- WMo2S3Se3 (space group Cm): DFT-LDA computed VBM–CBM gap 0.8 eV
- PtTe2O8 (space group C2/m): DFT-LDA (remark: doubtful: it includes the strain energy of another functional's geometry) E_f -0.6 eV per atom
- NbRu2Al (space group Pm-3m): HSE06 hybrid DFT (remark: doubtful: it includes the strain energy of another functional's geometry) E_f -0.8 eV per atom
- Al4SnSb2Se (space group I-42m): MACE-MPA-0 (machine-learned potential) G_VRH 21.55 GPa, isotropic Young's modulus in the Voigt–Reuss–Hill (VRH) scheme 56.82 GPa, C11 72.15 GPa, C12 43.64 GPa, C13 41.45 GPa, C33 72.57 GPa
- In3Ga4AlAs8 (space group Pm), +2% biaxial strain in the (010) plane: DFT-LDA strain energy per atom 8.139 meV/atom, direction-averaged in-plane stress σ_ip (positive for tension) 2.644 GPa
- BeTe (space group F-43m), +2.25% shear strain between [110] and [001]: r2SCAN meta-GGA computed direct band gap 3.804 eV; vs expt.: unstrained BeTe (F-43m): smallest direct gap = 4.1 eV (298 K)
- BeO (space group P42/mnm): GW (G₀W₀@PBE) computed VBM–CBM gap 10.0 eV; vs expt.: BeO (P63mc): band gap = 10.59 eV (ground-state structure, not zinc-blende; at Γ)
- Hf2TiW3C2 (space group P3m1), +2.25% biaxial strain in the (0001) plane, other dimensions held: DFT (PBEsol) average DOS within approximately ±0.2 eV of the Fermi level 0.996 states/eV per atom, strain energy per atom 20.12 meV/atom, direction-averaged in-plane stress σ_ip (positive for tension) 9.656 GPa
- C10H8Br2F2Sb2Pd (space group P-1): HSE06 hybrid DFT (remark: doubtful: it includes the strain energy of another functional's geometry) E_f 0.0 eV per atom
- Ti2Ir3CuSi4 (space group P-4m2), on the lattice of Zr2Ir3CuSi4: r2SCAN meta-GGA average DOS within approximately ±0.2 eV of the Fermi level 0.499 states/eV per atom
- MnFeCo6 (space group Pmmm): HSE06 hybrid DFT (remark: doubtful: it includes the strain energy of another functional's geometry) energy per atom referenced to the Cmmm atomic arrangement -10.34 meV/atom
- C7H5IO2 (space group P21), at 4.5 GPa: rMGGAC orientationally averaged effective hole mass (harmonic average) 1.153 m₀